silicon dangling bond backed by one atom each of germanium, oxygen and silicon with added fluorine close to where HfO2/SiO2 meets Si0.75Ge0.25(001) strained to silicon, depth 0.6 Å in Si0.75Ge0.25 from interface 1, upper Si0.75Ge0.25(001)/SiO2 interface / r²SCAN (remark: one site in one model; shallow levels aren't counted; a lower structure may be missing) / stable charge across the gap of Si0.75Ge0.25: 0.00 e
a Si dangling bond (backed by two Si and one Ge) with added H near the interface of SiO2 on Si0.75Ge0.25(110) strained to Si, 0.9 Å into the Si0.75Ge0.25 from interface 2 / HSE06 (remark: one site in one model; shallow levels aren't counted; a lower structure may be missing) / stable charge across the gap of Si0.75Ge0.25: 0.00 e